First-principles data

| compound | method | mass density [g cm⁻³] | E_compound − E_competing phases [meV per atom] | cohesive energy (E_coh) [eV per atom] | lab value |
|---|---|---|---|---|---|
| sulvanite Cu3VS4 | DFT (r2SCAN) | 3.95 | -124 | 4.24 | density 3.94 g/cm³ (sulvanite, calculated from cell, X-ray) |